Simulation summary

compound  symmetry  case  functional  remark  result
SnMg₂GeO₆  Cm, no. 8  -  MACE-MPA-0 (machine-learned potential)  -  G_Hill 50.70 GPa; Young's modulus (Voigt–Reuss–Hill average) 132.6 GPa; frequency of the highest optical mode at Γ in the computed cell 765.2 cm⁻¹; ν (Hill average) 0.308; longitudinal acoustic velocity (polycrystalline average) 6.317 km/s; transverse acoustic velocity vT in polycrystalline form 3.330 km/s
PdPtSi₂  Pmc2₁, no. 26  -  SevenNet-0 (machine-learned potential)  -  formation enthalpy -0.60 eV/atom
sodium metaantimonite  C2/c, no. 15  -  MACE-MPA-0+D3(BJ) (machine-learned potential)  -  formation enthalpy -1.73 eV/atom
Cd4S2TeSe  Pm  -  PBEsol  doubtful: the gap is so narrow that the bands may be crossed or inverted  calculated electronic band gap 0.13 eV
Ga₆In₂Te₃Se₅  P3m1, no. 156  -  PBE+D3(BJ)  -  calculated largest energy gap near the Fermi level 0.348 eV; calculated gap between the highest occupied and lowest unoccupied levels 0.348 eV
Nb₂TaC₃(001) surface  I4/mmm, no. 139  20.2 Å thick layer  PW91  -  WF 3.75 eV
Al₄Ba(100) surface  I4/mmm, no. 139  13.6 Å thick layer  PBEsol  doubtful  average DOS within approximately ±0.2 eV of the Fermi level 0.374 states/eV per atom
BiTl₂K(110) surface  Fm-3m, no. 225  11.5 Å thick layer  revPBE  doubtful  WF 2.91 eV
MoCoSi₄  Cmmm, no. 65  -  revPBE  -  net magnetic moment μ 0.11 μ_B/atom
GaCo₂As  -  (001) slab, ~9 Å thick, indexed on the ordered crystal's axes, outermost Co replaced by Pt  PBE  doubtful  average DOS within approximately ±0.2 eV of the Fermi level 0.654 states/eV per atom
NiPdGeSi(010) surface  Pmn2₁, no. 31  11.4 Å thick layer  PBE  -  average DOS within approximately ±0.2 eV of the Fermi level 0.540 states/eV per atom
chromium(III) vanadate(110) surface  I4₁md, no. 109  9.1 Å thick layer  PBE  -  ionisation energy 6.12 eV